First-principles data

Within DFT-PBE, a C$_3$Nb$_2$Ta(001) slab (space group I4/mmm, tetragonal) (6.7-Å-thick slab) is found to have a near-Fermi-level density of states (DOS, window half-width ≈ 0.2 eV) of 0.368 states/eV per atom. Sb$_{Ge}$ in Cd$_2$GeS$_8$SiZn$_2$ (space group C2/m, monoclinic) (1 out of 4) was studied in optB88-vdW (remark: doubtful: it includes the strain energy of another functional's geometry), where its ΔE$_{sub}$ equals 0.17 eV.